Q: What does DFT-PBEsol give for the [011] step on the (100) surface of titanium nitride TiN (Fm-3m) (unreconstructed monolayer-high step on vicinal (3 -1 1) with 4.5 Å wide terraces, second most favorable edge termination in PBEsol at the midpoint of the chemical potential range, 3-fold Ti as its least coordinated atom, N-deficient by 0.5 atoms per step repeat compared with bulk plus terraces) (remark: such dipoles came out smaller than the few measured ones)?
A: The step dipole moment per period (positive if it lowers the work function) is -0.149 D.

Q: What does RPBE on rescaled PBEsol geometries give for the [1-10] step on the (110) surface of Ta (Im-3m) (unreconstructed, monatomic step, from vicinal (9 9 -2), terrace width 14.8 Å) (remark: such dipoles came out smaller than the few measured ones)?
A: The step dipole moment per period (positive if it lowers the work function) is 0.636 D.

Task: estimate the DFT-PBEsol result for the [010] step on the (100) surface of Mo (Im-3m) (unreconstructed, monatomic step, from vicinal (301), terrace width 4.7 Å) (remark: such dipoles came out smaller than the few measured ones).
Answer: step dipole moment per period (positive if it lowers the work function) 0.007 D

Task: estimate the RPBE on rescaled PBEsol geometries result for the step along [011] on the (100) surface of Cu (Fm-3m) (unreconstructed, one layer high, from the vicinal (7 -1 1) surface with terraces 8.8 Å wide) (remark: rough, as it depends on the slab's thickness; such dipoles came out smaller than the few measured ones).
Answer: step dipole moment per period (positive if it lowers the work function) 0.035 D

Task: estimate the RPBE on rescaled PBEsol geometries result for the densely packed steps that alternate between A and B on the (0001) facet of Ru (P63/mmc) (stepped (01-14) face without reconstruction, monolayer steps, 4.7 Å terrace width, two alternating step edges averaged) (remark: such dipoles came out smaller than the few measured ones).
Answer: step dipole moment per period (positive if it lowers the work function) 0.176 D

Q: What does RPBE on rescaled PBEsol geometries give for the type A step (close-packed edge, {100}-type riser) between (111) terraces of cobalt silicide CoSi2 (fluorite-type, no reconstruction, one-trilayer-high step from the (113) vicinal surface, 5.4 Å wide terraces with full Si-Co-Si termination, edge termination ranked third in stability by PBEsol at the midpoint of the chemical potential range, minimum coordination number 4 (on Co), Si-deficient by 1 atom per period with respect to the crystal and its terraces) (remark: such dipoles came out smaller than the few measured ones)?
A: The step dipole moment per period (positive if it lowers the work function) is 0.651 D.

Q: What does r2SCAN+rVV10 on rescaled PBEsol geometries give for the [1-10] step on the (110) surface of NiAl intermetallic (Pm-3m) (single-height step on vicinal (5 5 -1) with 14.3 Å wide terraces, no reconstruction, PBEsol lowest-energy edge at midpoint chemical potentials, minimum coordination number 7 at Al, 0.5 extra Al atoms per repeat unit with respect to the bulk and terraces) (remark: such dipoles came out smaller than the few measured ones)?
A: The step dipole moment per period (positive if it lowers the work function) is 0.215 D.

Task: estimate the r2SCAN+rVV10 on rescaled PBEsol geometries result for the [001] step on the (110) surface of RuAl intermetallic (Pm-3m) (unreconstructed monolayer-high step on vicinal (320) with 10.5 Å wide terraces, second most favorable edge termination in PBEsol at the midpoint of the chemical potential range, 8-fold Ru as its least coordinated atom, Al-deficient by 0.5 atoms per step repeat compared with bulk plus terraces) (remark: run without spin, though a magnetic state lies lower; such dipoles came out smaller than the few measured ones).
Answer: step dipole moment per period (positive if it lowers the work function) 0.190 D

Task: estimate the LDA on rescaled PBEsol geometries result for the type A step (close-packed edge, {100}-type riser) between (111) terraces of nickel silicide NiSi2 (fluorite structure, unreconstructed, full Si-Ni-Si trilayer termination, single-layer step on vicinal (223), terrace width 15.4 Å, second most stable edge in PBEsol at midpoint chemical potentials, lowest-coordinated edge atom 5-fold Si, 1 excess Si per period relative to bulk and terraces) (remark: rough, as it depends on the slab's thickness; such dipoles came out smaller than the few measured ones).
Answer: step dipole moment per period (positive if it lowers the work function) -0.121 D

Q: What does DFT-PBEsol give for the step along [1-10] on the (110) surface of MoSi2 (C11b structure, unreconstructed, one layer high, from the vicinal (2 2 -1) surface with terraces 15.6 Å wide, third lowest-energy edge termination in PBEsol at midway chemical potentials, whose least coordinated atom is Mo with 5 neighbours, with 1 fewer Si atom per period than the crystal and its terraces would have) (remark: such dipoles came out smaller than the few measured ones)?
A: The step dipole moment per period (positive if it lowers the work function) is 0.556 D.